First-principles data

amorphous InGaZnO4 of low density (5.24 g/cm³), O atom (bonded to 2 Ga; to 2 Ga and 1 Zn without the defect; 2.39 Å from the defect) at interstitial H (charge +1; as a hydroxyl; nearest metals Zn at 2.5 Å, In at 2.7 Å, Ga at 3.2 Å, Ga at 3.4 Å and Zn at 3.5 Å) by r2SCAN (remark: such values missed their lab check; a learned potential made the glass) -> C_Q (e²qQ/h) of ¹⁷O -4.94 MHz, asymmetry parameter of the nuclear quadrupole interaction 0.50